{"formula": "Ir(211) slab with a CHC adsorbate layer", "case": "simulation cell of 1.09 nm² in the surface plane", "xc": "r²SCAN+rVV10//rev-vdW-DF2", "E_f per adsorbate at 0.9 nm⁻² (average, referenced to CH₄(g) and H₂(g)) [eV]": 1.58, "E_f per adsorbate at 2.7 nm⁻² (average, referenced to CH₄(g) and H₂(g)) [eV]": 1.62, "E_f per adsorbate at 3.7 nm⁻² (average, referenced to CH₄(g) and H₂(g)) [eV]": 1.86, "E_f per adsorbate at 5.5 nm⁻² (average, referenced to CH₄(g) and H₂(g)) [eV]": 2.18, "E_f per adsorbate at 6.4 nm⁻² (average, referenced to CH₄(g) and H₂(g)) [eV]": 2.40, "E_f per adsorbate at 7.3 nm⁻² (average, referenced to CH₄(g) and H₂(g)) [eV]": 2.58}
{"formula": "amorphous In-Ga-Zn oxide (In:Ga:Zn = 2:1:2)", "case": "O atom (bonded to 2 Ga and 2 Zn at 1.91 to 2.09 Å), defect-free, quenched sample 1", "xc": "r²SCAN", "remark": "such values missed their lab check; a learned potential made the glass", "¹⁷O quadrupolar coupling constant C_Q [MHz]": -2.87, "quadrupolar asymmetry parameter ηQ": 0.37}
{"formula": "Ge(OH)₂ + F⁺ + 2e⁻ channel in the electron ionization of gas-phase GeF(OH)₂", "xc": "B2GP-PLYP-D3(BJ)//ωB97X-D3(BJ)", "remark": "not checked against measurements", "thermodynamic threshold energy at 0 K [eV]": 20.47}
{"formula": "copper interstitial in amorphous Si₂N₂O", "case": "q = -1 e, Fermi level in mid-gap, arithmetic mean over the global-minimum sites of the cells", "xc": "r²SCAN+rVV10 on r²SCAN geometries", "remark": "not checked against measurements; a learned potential made the glass; the guest binds to a flaw of the glass in some cells", "solution energy relative to bulk Cu [eV]": 1.76, "dissolution energy with respect to a free Cu atom [eV]": -2.38}
{"formula": "AlPd", "sg": "P2₁3, cubic", "case": "interstitial Cl (Clᵢ)", "xc": "PBEsol", "remark": "not checked against measurements; a host atom left its site as it relaxed; may not be converged with the cell's size", "relative formation energy of Cl (most stable site = 0) under extreme Pd-rich conditions, at which a native defect forms at no energy cost [eV]": 3.25, "relative formation energy of Cl (most stable site = 0) under extreme Al-rich conditions, at which a native defect forms at no energy cost [eV]": 3.03, "relative formation energy of Cl (most stable site = 0) at chemical potentials midway between the two limits [eV]": 2.45}
{"formula": "rutile germanium(IV) oxide", "case": "Cu incorporated on the Ge sublattice (CuGe), charge-state-specific ground-state geometry", "xc": "HSE06", "remark": "the supercell may bias an open shell's anisotropy; not checked against measurements", "hydrostatic strain-induced shift in formation energy for charge state q = -2 at ΔV/V = -1.5%, with EF at the valence band maximum [meV]": 194, "hydrostatic strain-induced shift in formation energy for charge state q = -2 at ΔV/V = +1.5%, with EF at the valence band maximum [meV]": -195, "formation enthalpy change of the defect in charge state -2 with +2% equibiaxial strain in the (001) plane, Fermi energy at the valence-band edge [meV]": -374, "change in defect formation energy at -1% strain under uniaxial stress along [100], charge state -2, Fermi level at the VBM [meV]": 65, "change in defect formation energy at +1% strain under uniaxial stress along [100], charge state -2, Fermi level at the VBM [meV]": -46}
{"formula": "4H-SiC(0001̄):H (1 H per top C)", "case": "etch step (*Si)3CH + H2O(g) → (*Si)3C(OH) + H2(g) (H2O replacing H), periodic slab with a lateral area of 0.98 nm²", "xc": "r²SCAN+rVV10", "remark": "on the hexagonally stacked one of this polytype's two terraces", "ZPE correction to the activation energy from the adsorbed state [eV]": -0.17, "ZPE correction to the transition-state energy relative to the separated reactants [eV]": -0.14, "zero-point vibrational energy (ZPVE) correction to the pre-reaction adsorption energy [eV]": 0.03, "ZPE(separated products) − ZPE(separated reactants) [eV]": -0.20}
{"formula": "alpha-aluminum(III) oxide", "case": "F incorporated on the O sublattice (FO), charge-state-specific ground-state geometry", "xc": "HSE06", "remark": "not checked against measurements", "min eig(Pij), elastic dipole tensor, q = +1, EF − E_VBM = 0 (positive for expansion) [eV]": -2.0, "second-largest principal value of the elastic dipole tensor Pij at q = +1 with the Fermi level at the valence band edge (positive sign for expansion) [eV]": 1.3, "maximum principal elastic dipole, charge +1, EF − E_VBM = 0 (positive for expansion) [eV]": 8.2}
{"formula": "RhH(PF₃)₄ on Rh(111) with 5.1 preadsorbed P atoms per nm²", "case": "simulation cell of 1.57 nm² in the surface plane", "xc": "r²SCAN+rVV10//rev-vdW-DF2", "remark": "the same calculation in rev-vdW-DF2 missed its lab check on clean surfaces; the slab's lower magnetic state isn't used", "ΔE_ads (negative for stable adsorption) [eV]": -0.72}
{"formula": "alpha-moly disilicide", "sg": "I4/mmm, tetragonal", "case": "Si antisite on the Mo site (SiMo)", "xc": "PBEsol", "remark": "it may have changed its form; not checked against measurements", "formation energy shift under -2% in-plane biaxial strain on (001) [meV]": 214}
{"formula": "glassy phosphosilicate network of composition Si₃₂P₄O₇₄ with 0.125 P atoms per Si", "case": "reaction P-O + HCl → P-Cl + H-O of one molecule with one P-O bond, one representative 1.57 Å P–O bond in a 122° P–O–Si linkage, with 4 O ligands on the attacked P and 1 P and 1 Si on the leaving O", "xc": "r²SCAN+rVV10", "remark": "this method missed its lab check on reaction energies; the glass is a bond-switching model; other bonds change too", "energy of reaction from the separated gas molecule and glass, negative when energetically favored [eV]": 1.05}
{"formula": "amorphous In-Ga oxide (In:Ga = 3:1)", "case": "In atom (bonded to 5 O; 3.60 Å from the defect) at an O vacancy holding two H (charge +2; as one H on metal and a hydroxyl; the missing O was bonded to 1 In and 2 Ga; nearest metals Ga at 1.7 Å, Ga at 2.2 Å, In at 2.4 Å, In at 3.2 Å and Ga at 3.4 Å)", "xc": "r²SCAN", "remark": "such values missed their lab check, which had only other elements; a learned potential made the glass; includes a lasting rearrangement of the glass", "¹¹⁵In C_Q [MHz]": -148, "quadrupolar asymmetry parameter ηQ": 0.89}
{"formula": "the gas-phase dissociation EtCOMe → CH3CO + C2H5", "case": "parent molecule: 2-butanone", "xc": "CCSD(T)//ωB97X-D3(BJ)", "remark": "not checked against measurements", "ΔE_diss(0 K) [eV]": 3.53}
{"formula": "hafnium diboride", "sg": "P6/mmm, hexagonal", "case": "vacancy-mediated migration of Cu, on the Hf sublattice, in a pair with one Hf vacancy", "xc": "PBEsol on r²SCAN geometries", "remark": "the same calculation in r2SCAN missed its lab check; may not be converged with the cell's size; an upper bound", "extrinsic diffusion activation energy (fixed vacancy concentration) [eV]": 4.79}
{"formula": "rutile TiO2 with 2 Al for Ti and 1 O vacancy in 16 formula units", "case": "lowest arrangement found, (001) film at +1% biaxial strain, space group Cm, the ideal rutile cell's axes a ≤ b", "xc": "r²SCAN+rVV10", "remark": "this method missed its lab check; the rutile cell can't hold a distortion that may lower it; functionals disagree on whether it's polar; the cell is polar, so this may be a frozen ferroelectric's response; r2SCAN+rVV10 missed a lab check of how strain shifts anatase's soft mode; undoped rutile TiO2 comes out much too soft", "soft-mode frequency (E ∥ a) [1/cm]": 66, "wavenumber of the soft transverse optical phonon polarised along b [1/cm]": 66, "ω_soft (E ∥ c) [1/cm]": 42, "soft-mode dielectric strength normalised to the sum over all polar phonons (E ∥ a)": 0.54, "b-axis soft-mode contribution normalized to the b-axis ionic dielectric constant": 0.54, "soft-mode dielectric strength normalised to the sum over all polar phonons (E ∥ c)": 0.86}
{"formula": "Ru(0001) (clean surface)", "case": "reaction Ru(chd)(CO)3 → Ru(chd)(CO)3* (between the inhibitors; Ru(chd)(CO)3 = tricarbonyl(1,3-cyclohexadiene)ruthenium) at a full inhibitor layer of butanal (bound by butanal → C4H7O* + ½ H2; 3.8 per nm²), less one molecule per cell,, lateral cell area: 1.57 nm²", "xc": "optB88-vdW//r²SCAN+rVV10", "remark": "not checked against measurements; the inhibitors move aside, over an unknown barrier; the top may be a constrained point on the way into the layer", "TS energy relative to separated reactants [eV]": -0.05, "activation energy Ea referenced to the adsorbed state [eV]": 0.82}
{"formula": "gas-phase dissociative electron attachment e⁻ + GaMe2(tBu) → GaMe2⁻ + tBu", "xc": "B2GP-PLYP-D3(BJ)//ωB97X-D3(BJ)", "remark": "not checked against measurements", "thermodynamic threshold energy at 0 K [eV]": 1.81}
{"formula": "amorphous SiO2 with 4.1 OH per nm²", "case": "C atom (in C4H11OSi; bonded to 3 H and C) of the adsorbed product of the step O-H* + SiMe3(OEt) → O-SiMe2(OEt)* + CH4, coverage 0.69 per nm²", "xc": "HSE06 ΔSCF on r²SCAN+rVV10 geometries", "remark": "not checked against measurements; one small patch, and a learned potential made the glass; the surface is metastable, as it has a lower form; the product may have lower forms", "core-level C 1s binding-energy shift (relative to C bonded to 3 H and C in gaseous SiMe3(OEt)) [eV]": -0.07}
{"formula": "cyclic CH₂CH₂CH₂CHCH adsorbed on the Mo(111) surface", "xc": "r²SCAN+rVV10//rev-vdW-DF2", "remark": "the same calculation in rev-vdW-DF2 missed its lab check", "ΔE_ads (negative for stable adsorption) [eV]": -1.97, "reaction energy of formation from gaseous CH₄ and gaseous H₂ [eV]": 3.46}
{"formula": "gaseous HfF4(thf)", "case": "name: tetrafluoro(tetrahydrofuran)hafnium", "xc": "ωB97M-V//ωB97X-D3(BJ)", "remark": "not checked against measurements; the ion is at best metastable; a dipole-bound anion wouldn't show in this basis", "AEA [eV]": -0.42}
{"formula": "monoclinic hafnium(IV) oxide", "sg": "P2₁/c, monoclinic", "case": "Al incorporated on the Hf sublattice (AlHf), overall spin moment 2 μB when the defect charge is +1, 1 μB when it is 0", "xc": "HISS + one-dimensional multiphonon theory with HSE06 coupling", "remark": "the same atoms are lower as another defect; the host also self-traps holes; near or past the s-wave limit, so it only shows fast capture; such values missed their lab check badly, and real capture can be far faster", "direct multiphonon hole capture cross-section at room temperature, charge state 0 [cm²]": 9e-15}
{"formula": "a-La₂Si₂O₇", "case": "reaction La-O + H2O → La-OH + H-O of one molecule with one La-O bond, single typical site, bond length 2.64 Å, first shell of target La: 8 O, of leaving O: 1 Si and 3 La, angles to the bond at O: 94°, 98°, 113°", "xc": "r²SCAN+rVV10", "remark": "a learned potential made the glass; other bonds change too; the attacked bond doesn't fully break; a higher saddle may lie on the way", "ZPE correction to the TS energy (relative to the gas-phase molecule and the empty glass) [eV]": 0.10}
{"formula": "Mg-substituted wurtzite ZnO (33.3% cation-site substitution)", "case": "(0001) film biaxially strained by +1%, one Zn₃₂Mg₁₆O₄₈ SQS, P reversal in 48 f.u., lowest path found, path unconstrained", "xc": "r²SCAN", "remark": "not checked against measurements", "ferroelectric switching barrier [meV per formula unit]": 52.1}
{"formula": "product-complex minimum on the gas-phase potential energy surface for WF₆ + HOSiH₂OSiH₂OH → W(OSiH₂OSiH₂OH)F₅ + HF", "case": "singlet; second reactant: a molecular model of a pair of neighbouring silanols; surface modeled: silica", "xc": "ωB97X-D3(BJ)", "scissile W–F bond distance [Å]": 4.05, "Mayer bond order of the reaction's scissile W–F bond": 0.03, "scissile H–O bond distance [Å]": 3.17, "Mayer bond order of the reaction's scissile H–O bond": 0.00, "separation of the tungsten and oxygen atoms between which the reaction forms a bond [Å]": 1.81, "MBO(W–O) for the bond formed during the reaction": 1.30}
{"formula": "adlayer of dmap on Al-terminated θ-CuAl2(001)", "case": "1.46 nm² cell, dmap: 1-dimethylamino-2-propoxide", "xc": "RPBE//rev-vdW-DF2", "remark": "not checked against measurements", "average formation energy per adsorbate at a coverage of 0.7 nm⁻², relative to gas-phase CH₄, H₂O, NH₃ and H₂ [eV]": 4.50, "average formation energy per adsorbate at a coverage of 1.4 nm⁻², relative to gas-phase CH₄, H₂O, NH₃ and H₂ [eV]": 4.71, "average formation energy per adsorbate at a coverage of 2.1 nm⁻², relative to gas-phase CH₄, H₂O, NH₃ and H₂ [eV]": 4.97, "average formation energy per adsorbate at a coverage of 2.7 nm⁻², relative to gas-phase CH₄, H₂O, NH₃ and H₂ [eV]": 5.15, "average formation energy per adsorbate at a coverage of 3.4 nm⁻², relative to gas-phase CH₄, H₂O, NH₃ and H₂ [eV]": 5.44, "average formation energy per adsorbate at a coverage of 4.1 nm⁻², relative to gas-phase CH₄, H₂O, NH₃ and H₂ [eV]": 5.60}
{"formula": "gas-phase reaction Al(N(CH3)2)2(CH3) → Al(N(CH3)2)(CH3) + N(CH3)2", "xc": "r²SCAN-D4//PBE0-D3(BJ)", "remark": "not checked against measurements", "ΔHr(T = 298 K) [kJ mol⁻¹]": 349.9}
{"formula": "amorphous InGaZnO₄", "case": "Zn atom (bonded to 4 O; 2.44 Å from the defect) at interstitial H (charge -1; as a hydroxyl; nearest metals Zn at 2.4 Å, Zn at 2.4 Å, Zn at 2.5 Å, In at 2.7 Å and Ga at 2.8 Å)", "xc": "HSE06 on r²SCAN geometries", "remark": "such values missed their lab check; a learned potential made the glass; metals trap two of the electrons, and in HSE06 such forms are almost never as stable as charge +1; includes a lasting rearrangement of the glass", "C_Q(⁶⁷Zn) [MHz]": 18.6}
{"formula": "NbO + H⁺ + 2e⁻ channel in the electron ionization of gas-phase Nb(O)H", "xc": "CCSD(T)//ωB97X-D3(BJ)", "remark": "not checked against measurements; some of this molecule's thresholds have a large triples correction", "thermodynamic threshold energy at 0 K [eV]": 16.30}
{"formula": "an O vacancy near the interface of SiO2 on Si(111)", "case": "3.8 Å into the amorphous SiO2 from interface 2, at a site bonded to 2 Si", "xc": "HSE06", "remark": "one site in one model; a metastable level; this method missed its lab check; includes rebonding", "ΔQ = (Σ mi ΔR_i²)^½ between charge states +2 and +1 [amu^½ Å]": 9.3}
{"formula": "P21/c-ZrO₂", "case": "-2% biaxial strain relative to the polar phase's (001) plane, lowest-energy orientation for this phase", "xc": "r²SCAN+rVV10", "effective CN of Zr": 6.7, "mean bond length around Zr [Å]": 2.124, "effective CN of O": 3.4, "mean bond length around O [Å]": 2.123}
{"formula": "bare cubic TaN(100), distorted", "case": "lateral cell area: 1.54 nm²", "xc": "r²SCAN+rVV10", "remark": "a structure isn't fully relaxed; the ideal slab's distortion is peculiar to this cell", "work function [eV]": 3.34}
{"formula": "beta-Ga2O3", "sg": "C2/m", "case": "W on Ga's site, on the Ga site with 6 O neighbours at a mean 2.00 Å, net spin 2 μB at charge +1 and 3 μB at charge 0", "xc": "HISS", "remark": "such values missed their lab check", "ΔE_rel at q = +1, initial geometry q = 0 [eV]": 1.07, "Huang–Rhys factor in charge state +1, starting from the geometry of charge state 0": 18, "effective phonon energy at charge +1, +1/0 configuration coordinate [meV]": 55, "ΔE_rel at q = 0, initial geometry q = +1 [eV]": 1.06, "Huang–Rhys factor in charge state 0, starting from the geometry of charge state +1": 18, "effective phonon energy at charge 0, +1/0 configuration coordinate [meV]": 52}